Simulation summary

SevenNet-0+D3(BJ) (machine-learned potential) predicts that Y2InN3 (Immm, No. 71) has a K0 of 152 GPa.
GGA-PBE gives YPd2Si2 (I4/mmm, No. 139) a DOS near EF (about ±0.2 eV) of 0.497 states/eV per atom, a polarization-averaged intraband plasma energy of 5.331 eV, a Drude ħω_p (ab-plane component) of 4.512 eV, a Drude ħω_p (c-axis component) of 6.674 eV, a directionally averaged resistivity–mean free path product of 11.40 10⁻¹⁶ Ω m² and a (ρλ)_ab of 15.14 10⁻¹⁶ Ω m².
PET-OMat-S (machine-learned potential) gives Sr2TiSnO6 (P4/m, No. 83) (-2.25% biaxial strain in (110), no Poisson relaxation) a strain energy per atom of 16.79 meV per atom and an average in-plane normal stress (+ tensile, − compressive) of -9.733 GPa.
GGA-PBEsol predicts that MgHgW2O8 (P2, No. 3) has a unit-cell edge length a of 4.907 angstrom, a cell length b of 5.833 angstrom, a lattice parameter c of 5.053 angstrom, a calculated density of 8.277 g cm⁻³, an average nearest-neighbor distance of 1.902 angstrom and an interaxial angle β in the conventional cell of 91.36 degrees.
GGA-PBEsol predicts that a 2D sheet of SbBiSe2Te (remark: doubtful) has an EA of 4.39 eV.
LDA gives Fe2Co3Ni3 (P-4m2) (remark: doubtful) a DOS near EF (about ±0.2 eV) of 0.857 states/eV per atom.
GGA-PBE gives BaPbZr2O6 (P4/mmm) an atomic volume of 14.8 A^3/atom.
SevenNet-l3i5 (machine-learned potential) predicts that VNiSb (F-43m, No. 216) has a ΔHf of -0.12 eV per atom.